r²SCAN predicts that LiBe₂BO₄ (I4̄) has a magnetic moment of 0.0 Bohr magnetons per atom.

r2SCAN+rVV10 predicts that Zn2S3 (C2221) has a magnetic moment of 0.0 Bohr magnetons per atom.

r2SCAN+rVV10 gives Nb3As4 (R-3m) a magnetic moment of 0.0 Bohr magnetons per atom.

r²SCAN predicts that Mn₃Cu₂Be₁₁ (Pm3̄m) has a magnetic moment of 0.6 Bohr magnetons per atom.

r²SCAN gives Hf₃GeC₂ (P6₃/mmc) a magnetic moment of 0.0 Bohr magnetons per atom.

r2SCAN+rVV10 predicts that CuHfTaTe5 (P21/c) has a magnetic moment of 0.0 Bohr magnetons per atom.

r2SCAN+rVV10 predicts that Au₂AgPb (Fm3̄m) has a magnetic moment of 0.0 Bohr magnetons per atom.

r2SCAN+rVV10 gives NbPTe₃Se (Cmmm) a magnetic moment of 0.0 Bohr magnetons per atom.

r2SCAN+rVV10 predicts that ZrWTe₄ (Cm) has a magnetic moment of 0.0 Bohr magnetons per atom.

HSE06 predicts that Y₅AsP₃ (Cm) has a magnetic moment of 0.0 Bohr magnetons per atom.

r²SCAN gives MnAl₄C₄ (P6₃/mmc) a magnetic moment of 0.0 Bohr magnetons per atom.

r²SCAN predicts that W4Cr (R-3m) has a magnetic moment of 0.0 Bohr magnetons per atom.